compound  case  theory  remark  result
HfOF<sub>2</sub> in the amorphous phase  ligand transfer F* + Hhfac → hfac* + HF, which hands hfac to a top Hf atom (originally bonded to 6 F), surface area of 1.39 nm² per cell  ωB97M-V//r2SCAN+rVV10  not checked against measurements; one site of one small amorphous model  energy of adsorption before the reaction step (negative if bound) -1.81 eV; energy of reaction between the separated reactants and the separated products -0.15 eV; energy of the adsorbed products relative to the separated reactants, before desorption -0.67 eV; E<sub>des</sub>(product) 0.52 eV; overall reaction energy for the lowest-energy surface structure found, separated reactants to separated products -0.39 eV
clean Mo(110)  ordered monolayer of the carboxylic acid C3H6O2 (R-COOH → RCOO* + ½ H2, R = ethyl), surface density 4.77 molecules per nm², 1 in each cell  rev-vdW-DF2  not checked against measurements; a carboxylate has bent over, and binds through its carbon too  average reaction energy per adsorbate (uncoated surface and gas as reference, negative = favourable) -2.39 eV; energy change per unit area on reaction of the gas with the uncoated surface (negative if energy is released) -11.4 eV/nm²
bare Cu(111)  inhibitor layer of octylphosphonic acid (bound by OctPO3H2 → PC8H18O3* + ½ H2), 1.48 nm² cell  RPBE//r2SCAN+rVV10  r2SCAN+rVV10 missed its lab check on layers' densities and losses  full-layer coverage, until sites run out or further molecules gain over 1.4 eV less than the first 4.7 molecules per nm²
organosilicate glass (SiCOH) with CH2 as a quarter of its bridges (modelled as Si32C16O48H32)  reaction Si-O + H2 → Si-H + H-O of one molecule with one Si-O bond, at one 1.62 Å bond picked for a low product, with the attacked Si bonded to 4 O, and the leaving O to 2 Si at an angle of 162° to the bond  r2SCAN+rVV10  not checked against measurements; the glass is a bond-switching model  pre-reaction complex (PRC) formation energy from the free gas molecule and the empty glass host -0.08 eV
(2×2)-O_hcp/Ru(0001) at θ_O = 0.25  O atom (bonded to Mo, and to Ru of the surface) of intact adsorbed MoOCl4, adsorbed at a surface density of 0.99 × 10¹⁴ per cm²  RPBE ΔSCF on r2SCAN+rVV10 geometries  its lab check passed, but had no case like this; at best metastable, as a reacted form is lower  O 1s binding energy (referenced to the Fermi level, calibrated to one measured line) 530.36 eV
gas-phase oxidative addition Ru(PhEt) + H2 → RuH2(PhEt)  PhEt: ethylbenzene  ωB97X-V  -  Hirshfeld atomic charge on ruthenium in reactant 1 0.20 e
amorphous gallium-zinc oxide (1:1 Ga:Zn)  Ga atom (with a share of the trapped electrons; neighbours O at 1.87, 1.94 and 2.11 Å; nearest metal Zn at 2.39 Å; 1.45 Å from the defect) at an O vacancy (charge 0; the missing O was bonded to 1 Ga and 2 Zn; nearest metals Ga at 1.4 Å, Zn at 1.6 Å, Zn at 2.2 Å, Ga at 3.1 Å and Ga at 3.5 Å)  HSE06 ΔSCF on r2SCAN geometries  not checked against measurements; a learned potential made the glass  Ga 2p XPS binding energy shift vs. the mean over Ga atoms in the defect-free film -0.36 eV
the gas-phase dissociative electron attachment e⁻ + GeMeI → GeMe + I⁻  -  CCSD(T)//ωB97X-D3(BJ)  not checked against measurements  0 K thermochemical limit for the reaction -0.11 eV
Al/Ni-terminated NiAl(110) with adsorbed CH<sub>3</sub>N(CH)CH<sub>3</sub>  -  optB88-vdW//rev-vdW-DF2  the same calculation in rev-vdW-DF2 missed its lab check  formation energy relative to CH<sub>4</sub>(g), NH<sub>3</sub>(g) and H<sub>2</sub>(g) 2.85 eV
gas-phase reaction AsBr → As + Br  -  a collision-limit estimate on ωB97M(2)//PBE0-D3(BJ)  not checked against measurements  upper-limit estimate of log10(k<sub>∞</sub> / s⁻¹) at T = 200 °C -13.3; upper-limit estimate of log10(k<sub>∞</sub> / s⁻¹) at T = 300 °C -8.4; upper-limit estimate of log10(k<sub>∞</sub> / s⁻¹) at T = 400 °C -5.0
H interstitial defect in amorphous Ga<sub>2</sub>O<sub>3</sub>  180-atom supercell, sample 1  HSE06 + transition-state theory with r2SCAN prefactors  a learned potential made the glass; the activation energy is too high, to judge by measurements  log10 D (cm²/s) at 100 °C, q = +1 -19.9; log10 D (cm²/s) at 200 °C, q = +1 -15.7; log10 D (cm²/s) at 300 °C, q = +1 -13.0; log10 D (cm²/s) at 400 °C, q = +1 -11.1
a-InGaZnO<sub>4</sub> (low density, 5.24 g/cc)  Ga atom (bonded to 4 O; 3.85 Å from the defect) at an O vacancy holding two H (charge +2; as one H on metal and a hydroxyl; the missing O was bonded to 2 Ga and 1 Zn; nearest metals Ga at 1.7 Å, Ga at 1.9 Å, In at 4.0 Å, Ga at 4.0 Å and Zn at 4.2 Å)  HSE06 on r2SCAN geometries  such values missed their lab check; a learned potential made the glass  ⁷¹Ga quadrupolar coupling constant C_Q -8.2 MHz
V_O + NH complex near the a-Al<sub>2</sub>O<sub>3</sub>/a-InGa<sub>3</sub>Zn<sub>2</sub>O<sub>8</sub> interface  0.7 angstroms inside the Al<sub>2</sub>O<sub>3</sub> (amorphous) from interface 1  HSE  one site in one model; a metastable level; the glass itself may hold the carrier; includes a wider rearrangement of the stack; this method missed its lab check  (+2/+1) charge transition level above the VBM of amorphous InGa<sub>3</sub>Zn<sub>2</sub>O<sub>8</sub> 2.43 eV; (+1/0) charge transition level above the VBM of amorphous InGa<sub>3</sub>Zn<sub>2</sub>O<sub>8</sub> 0.40 eV
ZrO<sub>2</sub>:Si (Pca2₁, Si on 6.25% of cation sites)  lattice-matched to the polar phase's (001) plane under +3% biaxial strain, own minimum-energy orientation, cation disorder from a single Zr<sub>30</sub>Si<sub>2</sub>O<sub>64</sub> SQS  r2SCAN+rVV10  not checked against measurements; the best-oriented polar phase is strongly distorted  short lattice constant of the pseudocubic cell 4.973 Å; intermediate pseudocubic lattice constant 5.200 Å; longest pseudocubic lattice constant 5.465 Å
(503)/[010] symmetric tilt GB of β-Sn  -  r²SCAN  r2SCAN puts another bulk phase lower; may depend on the cell's size; the boundary is a wide layer  d<sub>min</sub>(Sn-Sn) 2.92 Å
the reaction CH3C(C)CCH3* → CH3C(C)CCH2* + H* on Ru/Si-terminated CsCl-type RuSi(110)  -  rev-vdW-DF2  not checked against measurements  surface reaction energy ΔE, each adsorbate in its own cell 0.27 eV